DFT results

1. antiperovskite Ca₃BiN [Pm3̄m, cubic]: DFT-r2SCAN enthalpy of formation -1.2 eV atom⁻¹
2. Au₃TlBi₂ [P6̄m2, hexagonal]: DFT-r2SCAN enthalpy of formation 0.0 eV atom⁻¹
3. RbAgAu [P4/nmm]: vdW-DF3-opt2 enthalpy of formation -0.1 eV atom⁻¹
4. KZr₂CO₂ [P3̄m1, trigonal]: DFT-r2SCAN enthalpy of formation -2.2 eV atom⁻¹
5. RbCd3V3O11 [P21/c]: DFT-r2SCAN enthalpy of formation -2.2 eV atom⁻¹
6. Cs₂LiTlF₆ [P3̄m1, trigonal]: DFT-r2SCAN enthalpy of formation -2.7 eV atom⁻¹
7. CsCuZrSe₃ [Cmcm, orthorhombic]: r2SCAN+rVV10 enthalpy of formation -1.3 eV atom⁻¹
8. Rh2HfAl [Fm-3m]: DFT-r2SCAN enthalpy of formation -1.1 eV atom⁻¹
9. (NO₂)BrF₆ [R3̄, rhombohedral]: r2SCAN+D4 enthalpy of formation -0.8 eV atom⁻¹
10. Rb₂(N₃)Cl [I4/mmm, tetragonal]: DFT-r2SCAN enthalpy of formation -0.8 eV atom⁻¹
11. Bi₂Sb₂SI₂ [C2/m, monoclinic]: r2SCAN+D4 enthalpy of formation -0.2 eV atom⁻¹
12. Tl2TeO3 [P-3]: r2SCAN+rVV10 enthalpy of formation -1.0 eV atom⁻¹
13. Ba₂YCl₇ [P2₁/c, monoclinic]: r2SCAN+rVV10 enthalpy of formation -2.9 eV atom⁻¹
14. Hf₃F₁₁ [C2, monoclinic]: DFT-r2SCAN enthalpy of formation -3.9 eV atom⁻¹
15. Cu₂ZnI₆ [P2, monoclinic]: r2SCAN+rVV10 enthalpy of formation -0.2 eV atom⁻¹
16. YMoGe [P4/nmm]: DFT-r2SCAN enthalpy of formation -0.6 eV atom⁻¹
17. YSnBr [P4/nmm, tetragonal]: DFT-r2SCAN enthalpy of formation -1.2 eV atom⁻¹
18. ThZrPt [F4̄3m, cubic]: DFT-r2SCAN enthalpy of formation -0.5 eV atom⁻¹
19. Zn(HSO₄)₂ [P2₁/c, monoclinic]: DFT-r2SCAN enthalpy of formation -1.4 eV atom⁻¹
20. K₂HBr₅ [Fmmm, orthorhombic]: r2SCAN+rVV10 enthalpy of formation -1.1 eV atom⁻¹
21. t-BaSnF₄: r2SCAN+rVV10 enthalpy of formation -3.4 eV atom⁻¹
22. KBiTi2O6 [P4mm]: DFT-PBEsol enthalpy of formation -2.5 eV atom⁻¹
23. Li₂CaCu₂P₂ [R3̄m, rhombohedral]: DFT-HSE06 enthalpy of formation -0.8 eV atom⁻¹
24. NaThMnH₆ [F4̄3m, cubic]: DFT-r2SCAN enthalpy of formation -0.4 eV atom⁻¹